## non-crystalline InGaZnO₄, O atom (bonded to 3 In; 2.62 Å from the defect) at interstitial H (charge +1; as a hydroxyl; nearest metals Ga at 2.5 Å, In at 2.7 Å, In at 2.8 Å, Ga at 3.1 Å and In at 3.1 Å)
r2SCAN results
remark: such values missed their lab check; a learned potential made the glass
C_Q(¹⁷O): 5.09 MHz
quadrupolar asymmetry: 0.48

## dissociation of adsorbed cyclo[CH₂CHCHCHCHCH] into adsorbed C₆H₆ and H on the Ir(211) surface
harmonic transition-state theory on optB88-vdW//rev-vdW-DF2 results
remark: the same calculation in rev-vdW-DF2 missed its lab check on barriers
log10(kf/s⁻¹) at 200 °C: 7.9
log10(kf/s⁻¹) at 300 °C: 8.9
log10(kf/s⁻¹) at 400 °C: 9.7
300 °C reverse rate constant per site at unit coverages, log10(k/s⁻¹): 4.1

## wurtzite GaN with La on 8.33% of the cation sites, (0001) film at -1% biaxial strain, one quasi-random Ga44La4N48 cell
r²SCAN+rVV10 results
mean Born effective charge of Ga, ⊥ c: 2.65 e
mean Z*∥(Ga), parallel to c: 2.79 e
mean Born effective charge of La, ⊥ c: 3.91 e
mean Z*∥(La), parallel to c: 4.05 e
mean Born effective charge of N, ⊥ c: -2.76 e
mean Z*∥(N), parallel to c: -2.90 e

## c-elemental silicon, arsenic–carbon defect pair (As_Si–C_Si), charge -1
r2SCAN results
remark: such values missed their lab check; one k-point can split like atoms by about 0.3 eV; the frozen core may make Si's shifts 10 to 20% too large
initial-state Si 2p core-level binding-energy shift relative to the perfect crystal, averaged over 3 atoms 2.5 Å from the defect center: -0.06 eV
initial-state Si 2p core-level binding-energy shift relative to the perfect crystal, averaged over 3 atoms 3.3 Å from the defect center: -0.02 eV
initial-state Si 2p core-level binding-energy shift relative to the perfect crystal, averaged over 5 atoms 3.8 Å from the defect center: -0.21 eV
initial-state Si 2p core-level binding-energy shift relative to the perfect crystal, averaged over 3 atoms 4.5 Å from the defect center: -0.46 eV
initial-state Si 2p core-level binding-energy shift relative to the perfect crystal, averaged over 2 atoms 4.7 Å from the defect center: -0.30 eV
initial-state Si 2p core-level binding-energy shift relative to the perfect crystal, averaged over 3 atoms 5.2 Å from the defect center: -0.33 eV

## *CH₃N(C)CH₂CNCH₃ + *O → *CH₃N(C)CH₂CNCH₂ + *OH on Ni(111)
harmonic transition-state theory on optB88-vdW//rev-vdW-DF2 results
remark: the same calculation in rev-vdW-DF2 missed its lab check on barriers
common logarithm of the rate constant of the forward reaction in s⁻¹ per site, at 200 °C and unit coverages: 1.3
common logarithm of the rate constant of the forward reaction in s⁻¹ per site, at 300 °C and unit coverages: 3.3
common logarithm of the rate constant of the forward reaction in s⁻¹ per site, at 400 °C and unit coverages: 4.7
300 °C reverse rate constant per site at unit coverages, log10(k/s⁻¹): 8.9

## adsorbed GeCl₄ on the Si₀.₅Ge₀.₅(100)-2×1 surface with singly H-terminated dimers (one H per dimer atom), coverage 0.82 per nm², reacted: split into GeCl3 (on Ge) and Cl (on Si), 1 Ge-Cl bond opened
HSE06-D3//r²SCAN+rVV10 results
remark: not checked against measurements; one random arrangement of the alloy; other products may be lower
energy of reactive adsorption from the gas phase, negative for exothermic adsorption: -1.18 eV

## aqueous half-reaction [Co(NH3)4(H2O)2]³⁺ + e⁻ ⇌ [Co(NH3)4(H2O)2]²⁺
PBE0-D3(BJ)/SMD//B3LYP-D4 with 12 explicit outer waters results
remark: the method's mean absolute error on like measurements is 0.19 V
E⁰ vs. standard hydrogen electrode: 0.97 V

## ordered Hf₀.₅Zr₀.₅O₂ (Pc), aluminum–vacancy defect pair (Al_Hf–V_O), polar orthorhombic phase, Hf and Zr in alternate (001) planes, charge +1, on the O site with 2 Hf at 2.04 to 2.13 Å and 1 Zr at 2.17 Å, atom: O with 1 Al at 1.90 Å, 1 Hf at 2.10 Å and 1 Zr at 2.23 Å, 1.9 Å from the defect
HSE06 ΔSCF on r²SCAN geometries results
remark: such values missed their lab check
O 1s core-level shift relative to the same site in the perfect crystal: 0.41 eV
O 1s BE shift referenced to the mean over O sites in the pristine host: 0.17 eV

## decomposition of adsorbed MoO(acac) to adsorbed Mo(acac) and an adsorbed O atom on Mo(321), acac: acetylacetonate
harmonic transition-state theory on optB88-vdW//rev-vdW-DF2 results
remark: the same calculation in rev-vdW-DF2 missed its lab check on barriers; the barrier may be far too high, as the path may not begin at the reactant's lowest pose
log10(kf/s⁻¹) at 200 °C: -0.4
log10(kf/s⁻¹) at 300 °C: 1.9
log10(kf/s⁻¹) at 400 °C: 3.5
300 °C reverse rate constant per site at unit coverages, log10(k/s⁻¹): 5.2

## MoNi₄ (I4/m), r2SCAN structure
HSE06 + Boltzmann transport with a constant relaxation time results
remark: the same calculation in r2SCAN missed its lab check on Hall coefficients for a constant mean free path
ordinary Hall effect (OHE) coefficient in a weak a-axis magnetic field at 295 K (negative for electrons): 2.25 ×10⁻¹⁰ m³/C
initial slope dρ_H/dB of the ordinary Hall resistivity at 295 K for B ∥ c (negative if electron-like): 0.778 ×10⁻¹⁰ m³/C
ordinary RH at 295 K (low-field limit, directional average, negative if electron-like): 1.76 ×10⁻¹⁰ m³/C

## SiF2 adsorbed on Si-terminated NiSi2(111)
rev-vdW-DF2 results
remark: this method missed its lab check on binding energies
harmonic free energy of adsorption at 10 Pa and 200 °C: -0.14 eV
harmonic free energy of adsorption at 10 Pa and 300 °C: 0.11 eV
harmonic free energy of adsorption at 10 Pa and 400 °C: 0.36 eV

## vacuum-separated ZrO₂ (111) slab containing 6 cation planes and constructed from the non-centrosymmetric orthorhombic structure (space group Pca2_1), polar axis c, bare
LDA on r²SCAN+rVV10 geometries results
remark: not checked against measurements; includes the effect of the field from its faces' net charge
surface excess energy per unit area relative to the parent crystal, averaged over both sides: 1.565 J m-2
total energy relative to the bulk m-phase (P21/c): 412.5 meV per cation